DFT results

compound; space group; theory; cell volume per atom [A^3/atom]
Hf₂ZrN₂ (hafnium zirconium nitride); C2/m; PBEsol; 13.8